Task: estimate the GGA-PBEsol result for pyrochlore Ca₂Ta₂O₇ (under uniaxial strain of -4.5% in the [111] direction) (remark: without LO-TO splitting).
Answer: highest phonon wavenumber at q = 0 (without LO–TO splitting) 959 cm-1